DFT results

| Compound | Symmetry | System | Functional | Remark | Result |
|---|---|---|---|---|---|
| clean C54-TiSi2(001) | - | surface Si atom (bonded to 2 Si and 3 Ti, and to O of the adsorbate; level with the adsorbate-free surface's top heavy atom) beside intact adsorbed acetone, surface coverage 0.64 nm⁻² | RPBE ΔSCF on r2SCAN+rVV10 geometries | its lab check passed, but had no case like this; the thin slab distorts; the surface is metastable, as it has a lower form | binding energy Eb of the silicon 2p3/2 level with respect to the Fermi energy after calibration to one experimental line 99.85 eV; ΔEB(Si 2p3/2) relative to the substrate line 0.78 eV |
| amorphous indium gallium zinc oxide with an atomic ratio of In:Ga:Zn = 10:1:1 | - | In atom (bonded to 5 O; 3.96 Å from the defect) at an O vacancy (charge +2; the missing O was bonded to 2 In, 1 Ga and 1 Zn; nearest metals Zn at 1.9 Å, In at 2.3 Å, In at 2.5 Å, Ga at 2.5 Å and Ga at 3.6 Å) | LAK on r2SCAN geometries | such values missed their lab check, which had only other elements; a learned potential made the glass | ¹¹⁵In quadrupolar coupling constant C_Q 241 MHz |
| hydroxylated m-ZrO2(-111) with 4.5 bridging OH/nm² | - | reaction O-H* + Hf(NMe2)4 → O-Hf(NMe2)3* + HNMe2 (Hf(NMe2)4 = tetrakis(dimethylamido)hafnium), in-plane cell area 1.33 nm² | HSE06-D3(BJ)//r2SCAN+rVV10 | r2SCAN+rVV10 missed its lab check on barriers | apparent activation energy relative to the separated reactants -2.70 eV |
| wurtzite GaN | P63mc | O on N's site next to interstitial H, charge 0, Cs symmetry | HSE06 at r2SCAN's lattice | - | average H–Ga bond length over 2 bonds to the defect H 1.712 Å; average O–Ga bond length over 2 bonds to the defect O 1.927 Å |
| a-InGaZnO4 cooled at a rate of 270 × 10¹² K/s | - | Zn atom (bonded to 4 O; 3.78 Å from the defect) at an O vacancy holding one H (charge -1; as H on metal; the missing O was bonded to 2 In and 1 Ga; nearest metals Ga at 1.6 Å, In at 2.1 Å, In at 2.7 Å, Ga at 3.5 Å and Ga at 3.6 Å) | DFT-r2SCAN | not checked against measurements; a learned potential made the glass; it may ionize in a larger cell; metals trap two of the electrons, and in HSE06 such forms are almost never as stable as charge +1; without the cell's charged background, about 0.2 eV higher per unit of positive charge; with the core hole its sign may differ | Zn 1s XPS binding energy shift (initial-state approximation) referenced to the mean of all Zn sites in the defect-free film 0.24 eV; initial-state contribution to the Zn 1s binding energy shift, referenced to the same atom with no defect present -0.02 eV |
| partially F-terminated AlN(0001) (three F to every four top Al atoms) | - | surface Al atom (bonded to F and 3 N; 1.7 Å below the adsorbate-free surface's top heavy atom; one of 2 alike) beside intact adsorbed HfCl4, surface coverage 1.00 nm⁻² | r2SCAN ΔSCF on r2SCAN+rVV10 geometries | its lab check passed, but had no case like this; the slab has an unscreened polarization field; the slab's own field lowers the top's lines by roughly 0.55 eV against the substrate's; its calibration, in a metal, may not carry over; a bond of the surface opens | Al 2p3/2 BE (vs. E_vac of the adsorbate-free surface, one-point calibration to experiment) 79.74 eV |
| ligand redistribution SnCl4(g) + SiH2I2(g) → SnCl3I(g) + SiH2ClI(g) | - | - | CCSD(T)//ωB97X-D3(BJ) | not checked against measurements | ΔH of reaction at 298 K -35.9 kJ mol⁻¹ |
| one adsorbed Ir atom on an Mo(211) substrate | - | - | r2SCAN+rVV10 | the program warned about an electronic state; the slab's magnetism may be an artefact | ΔEex (exchange with a surface atom) 0.518 eV |
| ZrO2:La (tetragonal P42/nmc, 6.25 cat.% La, compensating V_O at 1.56% of O sites, dopants sequentially filling adjacent cation planes ⊥ polar-phase c axis) | - | unstrained Zr30La2O63 supercell | r2SCAN+rVV10 | this method missed its lab check | orientationally averaged static dielectric constant, clamped cell 41.4; lowest principal clamped static permittivity ε^S 21.7; intermediate principal low-frequency dielectric constant at constant strain, ionic plus electronic 49.3; highest principal static relative permittivity at constant strain 53.1 |
| a 6-atom Rh cluster on TiN(111), with a full layer of NH in the places of the next N | - | lowest form found, unreacted with the surface | r2SCAN+rVV10 | this method missed its lab check; rests on an intact structure that is metastable against reacting with the surface; an idealized termination | energy released per atom when isolated adatoms aggregate into the cluster (positive if exothermic) 1.09 eV; energy to remove one atom from the cluster as an isolated adatom 1.74 eV; excess energy per atom relative to the bulk metal 2.42 eV; cluster binding energy per atom with respect to atoms in vacuum (> 0 if bound) 3.37 eV; energy to split into supported clusters of 4 and 2 atoms 3.09 eV; energy to split into supported clusters of 3 and 3 atoms 3.71 eV |
| polar orthorhombic (Pca21) Hf0.5Zr0.5O2 with Mg on 3.12% of the cation sites and compensating vacancies on 1.56% of the O sites | - | clamped to the polar phase's (001) plane at 0% biaxial strain, in its own lowest orientation, one quasi-random Zr16Hf15MgO63 cell | r2SCAN+rVV10 | not checked against measurements | smallest pseudocubic lattice constant 5.038 Å; intermediate edge length of the pseudocubic cell 5.075 Å; longest pseudocubic lattice parameter 5.241 Å |
| single Pd atom on freestanding pristine monolayer 1T-TiS2 | - | transition-state structure for through-plane migration across the sheet | r2SCAN+rVV10 | - | distortion energy of the sheet 2.52 eV |